formula; case; method; remark; ⁶⁹Ga quadrupole coupling constant [MHz]; atomic spin population (Voronoi partitioning) [electrons]
gallium(III) nitride (GaN); K on the Ga site (K_Ga), charge +1, spin 3/2, about Cs symmetry, nucleus: Ga with 4 N at 1.93 to 1.95 Å, 1.95 Å from the atom with the most spin; PBEsol on HSE06 geometries; "a state with opposed spins is lower; the ground state is unsure"; 16.1; -0.004